Simulation summary

Compound; Space group; System; Functional; Result
ordered Si₀.₅Sn₀.₅; Pmma; [010] axis strained by -3%, remaining dimensions unchanged; DFT-LDA; "average nearest-neighbor distance 2.471 Å; d_min(Si–first shell) 2.402 Å; distance from Si to its farthest first-shell neighbor 2.540 Å"
OsCu3; P4/mmm; on the lattice of FeCu3; GGA-PBE; "average nearest-neighbor distance 2.518 Å; mean distance between the osmium site and the 12 closest atoms 2.606 Å"
Na₆AsPS₄Se₄; P1; (001) in-plane biaxial strain of +1%, no out-of-plane cell relaxation; GGA-PBEsol; "average nearest-neighbor distance 2.454 Å; d_min(S–first shell) 2.056 Å; distance from S to its farthest first-shell neighbor 2.200 Å"
MnSrF₄; I4/mcm; at the lattice parameters of CaMnF₄; GGA-PBE; "average nearest-neighbor distance 2.119 Å; mean distance between the strontium site and the 8 closest atoms 2.415 Å"
AuBS₂; I4̄2d; at the lattice parameters of AgBS₂; GGA-PBE; "average nearest-neighbor distance 2.112 Å; mean distance between the gold site and the 4 closest atoms 2.543 Å"
zincblende boron monophosphide; -; (001) in-plane biaxial strain of +2.4%, no out-of-plane cell relaxation; GGA-PBE; "average nearest-neighbor distance 2.000 Å; d_min(P–first shell) 2.000 Å; distance from P to its farthest first-shell neighbor 2.000 Å"
MoVSSe₃; P3m1; at the lattice parameters of TaMoSSe₃; PBE+D3(BJ); "average nearest-neighbor distance 2.480 Å; mean distance between the vanadium site and the 6 closest atoms 2.492 Å"
ordered Mg₀.₂₅Cd₀.₇₅Se; Amm2; at the lattice parameters of MgCd₃S₄; GGA-PBE; "average nearest-neighbor distance 2.520 Å; mean distance between the selenium site and the 4 closest atoms 2.544 Å"
ordered Sc₀.₂₅Al₀.₂₅Ga₀.₅N; R3m; (0001) in-plane biaxial strain of +1.6%, no out-of-plane cell relaxation; GGA-PBE; "average nearest-neighbor distance 2.149 Å; d_min(Al–first shell) 2.114 Å; distance from Al to its farthest first-shell neighbor 2.122 Å"
CrTi₂CN₂; P3̄m1; (112̄0) in-plane biaxial strain of -2.25%, no out-of-plane cell relaxation; GGA-PBEsol; "average nearest-neighbor distance 2.037 Å; d_min(N–first shell) 2.006 Å; distance from N to its farthest first-shell neighbor 2.089 Å"
α-Ga2O3; R-3c; +2.4% uniaxial strain along [0001], other dimensions held; GGA-PBE; "average nearest-neighbor distance 1.967 Å; d_min(Ga–first shell) 1.967 Å; distance from Ga to its farthest first-shell neighbor 2.126 Å"
Ti₂CSn MAX phase; -; under +6.75% shear between [0001] and [11̄00]; r²SCAN; "average nearest-neighbor distance 2.304 Å; d_min(Sn–first shell) 2.850 Å; distance from Sn to its farthest first-shell neighbor 3.171 Å"
HfGeSi₂O₈; I4̄m2; at the lattice parameters of HfSnSi₂O₈; GGA-PBEsol; "average nearest-neighbor distance 1.726 Å; mean distance between the germanium site and the 8 closest atoms 2.155 Å"
tetragonal caesium superoxide; -; (001) in-plane biaxial strain of +2%, no out-of-plane cell relaxation; r²SCAN; average nearest-neighbor distance 1.871 Å
GaCu₂Ag₃Ni₂; Pmmm; (001) in-plane biaxial strain of -3%, no out-of-plane cell relaxation; GGA-PBE; "average nearest-neighbor distance 2.582 Å; d_min(Cu–first shell) 2.590 Å; distance from Cu to its farthest first-shell neighbor 2.701 Å"
In5P2AsBi2; Cm; on the lattice of In5P2AsSb2; r²SCAN; "average nearest-neighbor distance 2.617 Å; mean distance between the bismuth site and the 4 closest atoms 2.843 Å"